When Bi2CoAlO6 in R3 is calculated with r²SCAN+U, the magnetic moment per atom is 0.00 Bohr magnetons per atom.
When TlPbLaF6 in P-6 is calculated with DFT (r2SCAN), the magnetic moment per atom is 0.00 Bohr magnetons per atom.
We ran DFT (r2SCAN) on hexagonal NdZnGa intermetallic in P6_3mc (remark: 4f moments left out) and found that its magnetic moment per atom is 0.00 Bohr magnetons per atom.
We ran DFT (r2SCAN) on LuMg2 in P4/nmm (remark: the magnetic order is undecided) and found that its magnetic moment per atom is 0.10 Bohr magnetons per atom.
When Rb2SeF6 in Fm-3m is calculated with r²SCAN+rVV10, the magnetic moment per atom is 0.00 Bohr magnetons per atom.
When rhombohedral Y3Rh2 intermetallic in R-3 is calculated with r²SCAN+rVV10, the magnetic moment per atom is 0.00 Bohr magnetons per atom.
We ran HSE06+D3 on tetragonal CdBeSiTe4 in I-4 and found that its magnetic moment per atom is 0.00 Bohr magnetons per atom.
When hexagonal CsPt5 intermetallic in P6/mmm is calculated with DFT (PBE), the magnetic moment per atom is 0.00 Bohr magnetons per atom.
When trigonal CaSbAsO6 in P312 is calculated with DFT (r2SCAN), the magnetic moment per atom is 0.00 Bohr magnetons per atom.
We ran DFT (r2SCAN) on fcc metallic silver and found that its magnetic moment per atom is 0.00 Bohr magnetons per atom.
We ran DFT (PBE) on MgZn2-type YTc2 and found that its magnetic moment per atom is 0.00 Bohr magnetons per atom.
We ran DFT (r2SCAN) on tetragonal LuCo2Si2 (lutetium cobalt silicide) in I4/mmm and found that its magnetic moment per atom is 0.00 Bohr magnetons per atom.